DFT results

Within SevenNet-l3i5 (machine-learned potential), ScZrGa [P4/nmm, tetragonal] (remark: doubtful: it relaxed to a cell whose proportions differ from the given one's by over 8%) is found to have a shear modulus (Hill average) of 20.16 GPa, a Young's modulus (Hill average) of 55.60 GPa, an elastic constant C11 of 99.34 GPa, an elastic constant C12 of 63.17 GPa, an elastic constant C13 of 70.43 GPa and an elastic constant C33 of 83.26 GPa.